Calculated properties

Task: estimate the DFT (PBEsol) result for a H-on-N substitution (H<sub>N</sub>) in beta-trisilicon tetranitride (site: N, Wyckoff 2c (3-fold axis), charge state: +2) (remark: its small supercell probably lowers the symmetry; rough, as a distortion around the defect is nearly unstable).
Answer: H–Si stretching force constant for the nearest Si atom 0.1 eV/Å², radial H–Si force constant k<sub>r</sub> (2nd closest neighbouring Si atom) -0.1 eV/Å² and k<sub>stretch</sub>(H–Si) for the 3rd nearest Si -0.8 eV/Å²